{"compound": "Ti2WSSe5", "system": "2D sheet", "method": "PBE", "ΔE_mix vs. isostructural 2D Ti3SSe5 and 2D W3SSe5 [meV atom⁻¹]": 37.66}